Simulation summary

According to HSE06, C15 ScNi₂ (+2% strain along [001], no Poisson relaxation) has a DOS within ~0.2 eV of EF of 0.463 states/eV per atom.

At the LDA level, FeHg2Al3Ga3 (space group P-62m) shows a DOS within ~0.2 eV of EF of 0.570 states/eV per atom, a spin polarisation of the electronic states near the Fermi level of -10.71 % and a largest atomic spin magnetic moment of 0.318 μ_B.